{"formula": "AsH3 over fluorinated rutile TiO2(110) bearing F at 5.2 nm⁻² in terminal and 5.2 nm⁻² in bridging sites", "case": "coverage 0.87 per nm², intact", "xc": "r2SCAN+rVV10", "remark": "the surface is metastable, as it has a lower form", "Bader net charge on the adsorbed molecule or its fragments [e]": 0.04, "adsorption-induced vacuum level shift [eV]": -0.12}
{"formula": "CH3N(CH2)CH2 adsorbate on NiAl(100), Al-terminated", "xc": "rev-vdW-DF2", "net adsorbate charge (Bader partitioning of the electron density) [e]": -1.55, "work function change upon adsorption at one adsorbate per 1.0 nm² [eV]": -0.56, "top harmonic vibrational frequency of the adsorbed species [1/cm]": 3010}
{"formula": "O3 on GaAs(100)-(2×2) terminated by As-S dimers", "case": "coverage 0.78 per nm², intact", "xc": "r2SCAN+rVV10", "remark": "at best metastable, as a reacted form is lower in r2SCAN+rVV10", "Bader net charge on the adsorbed molecule or its fragments [e]": -1.20, "adsorption-induced vacuum level shift [eV]": 0.49}
{"formula": "CH3CH2OH* on F-precovered Rh(111), 9.9 F nm⁻²", "case": "1.01 nm² cell", "xc": "rev-vdW-DF2", "net adsorbate charge (Bader partitioning of the electron density) [e]": 0.27, "ΔΦ_ads [eV]": -0.96, "top harmonic vibrational frequency of the adsorbed species [1/cm]": 3049}
{"formula": "CHCHCC on the (100) surface of iridium", "xc": "rev-vdW-DF2", "net adsorbate charge (Bader partitioning of the electron density) [e]": -0.66, "work function change upon adsorption at one adsorbate per 1.19 nm² [eV]": -0.45, "top harmonic vibrational frequency of the adsorbed species [1/cm]": 3022}
{"formula": "Ti(OiPr)4 adsorbed on bare Pd(111)", "case": "coverage 0.61 per nm², intact", "xc": "r2SCAN+rVV10", "Bader net charge on the adsorbed molecule or its fragments [e]": 0.08, "change in work function on adsorption (ΔΦ) [eV]": -1.54}
{"formula": "Zr(NEtMe)4 adsorbed on β-Si3N4(0001) with 6.0 OH and 6.0 NH per nm²", "case": "coverage 0.67 per nm², intact", "xc": "r2SCAN+rVV10", "remark": "the surface is metastable, as it has a lower form; at best metastable, as a reacted form is lower in r2SCAN+rVV10", "Bader net charge on the adsorbed molecule or its fragments [e]": 0.09, "adsorption-induced vacuum level shift [eV]": -0.72}
{"formula": "trisilylamine adsorbed on hydroxylated bixbyite In2O3(111), with 3.4 bridging OH per nm²", "case": "coverage 0.56 per nm², intact", "xc": "r2SCAN+rVV10", "remark": "at best metastable, as a reacted form is lower in r2SCAN+rVV10; a bond of the surface opens", "Bader net charge on the adsorbed molecule or its fragments [e]": 0.37, "adsorption-induced vacuum level shift [eV]": 0.45}
{"formula": "EtCp adsorbed on Si-terminated NiSi2(111) precovered with 15.6 Si per nm²", "case": "1.15 nm² cell", "xc": "rev-vdW-DF2", "net adsorbate charge (Bader partitioning of the electron density) [e]": -0.61, "ΔΦ_ads [eV]": -0.54, "top harmonic vibrational frequency of the adsorbed species [1/cm]": 3120}
{"formula": "Ni(CH3N(CH2)CH2CH2N(CH3)CH3) adsorbed at the (10-11) face of Ni2Al3 with Al termination", "xc": "rev-vdW-DF2", "net adsorbate charge (Bader partitioning of the electron density) [e]": -2.50, "work function change upon adsorption at one adsorbate per 1.21 nm² [eV]": -1.20, "top harmonic vibrational frequency of the adsorbed species [1/cm]": 3034}
{"formula": "(CH3C5H4)Pt(CH3)3 adsorbed on a bare Mo(110) slab", "case": "coverage 0.89 per nm², intact", "xc": "r2SCAN+rVV10", "remark": "partly dissociated, with a bond stretched by over 18%", "Bader net charge on the adsorbed molecule or its fragments [e]": -1.93, "change in work function on adsorption (ΔΦ) [eV]": -1.15}
{"formula": "Hf precursor TDMAH adsorbed on a bare (10-10)-oriented Ru substrate", "case": "coverage 1.09 per nm², intact", "xc": "r2SCAN+rVV10", "Bader net charge on the adsorbed molecule or its fragments [e]": 0.06, "change in work function on adsorption (ΔΦ) [eV]": -1.58}
{"formula": "Cu(P(CH3)3)(acac) adsorbed on Al-terminated θ-CuAl2(001) precovered with 8.2 O per nm²", "case": "1.83 nm² cell, acac: acetylacetonate", "xc": "rev-vdW-DF2", "remark": "the surface itself rearranges; the layer rearranges into a lower form than its reference; it may split as it lands; the search may have missed a lower arrangement of the layer", "net adsorbate charge (Bader partitioning of the electron density) [e]": -2.01, "ΔΦ_ads [eV]": -0.76, "top harmonic vibrational frequency of the adsorbed species [1/cm]": 3048}
{"formula": "Ni(acac)2 adsorbed on Ni/Si-terminated NiSi(111) precovered with 7.8 Ni per nm²", "case": "1.54 nm² cell, acac: acetylacetonate", "xc": "rev-vdW-DF2", "net adsorbate charge (Bader partitioning of the electron density) [e]": -0.24, "ΔΦ_ads [eV]": -0.92, "top harmonic vibrational frequency of the adsorbed species [1/cm]": 3084}